Computed values

When CaIn2La2 (P4/mbm) is calculated with r²SCAN, the bulk elastic modulus is 44 GPa.
When Ba2BiCdP (P21/m) is calculated with r2SCAN+rVV10, the average Bader volume of Ba is 31.0 Å³, the average Bader volume of Cd is 28.4 Å³, the average Bader volume of Bi is 54.4 Å³ and the average Bader volume of P is 37.2 Å³.
When Cu2Ga2LaSc (P-3m1) is calculated with r²SCAN, the bulk elastic modulus is 88 GPa.
We ran r²SCAN on MgY4 (I4/mmm) and found that its R(450 nm) is 54 %, its R(550 nm) is 51 %, its R(633 nm) is 47 % and its R(650 nm) is 46 %.